DFT (r2SCAN) gives an In atom (bonded to 7 O; 3.94 Å from the defect) at an O vacancy (charge +2; the missing O was bonded to 4 In; nearest metals In at 2.3 Å, In at 2.3 Å, In at 2.5 Å, In at 2.7 Å and Ga at 3.8 Å) in amorphous indium-gallium oxide (2:1 In:Ga) (remark: such values missed their lab check, which had only other elements; a learned potential made the glass) a quadrupole coupling C_Q of ¹¹⁵In of -266 MHz and a field-gradient asymmetry η of 0.56.